{"formula": "fcc Rh(100) with 14.7 O atoms per nm², deposited at random and annealed", "case": "mean of 2 samples, 116 Å² surface cell", "xc": "r2SCAN", "mean Rh–O bond distance across the interface between added atoms and substrate [Å]": 1.96}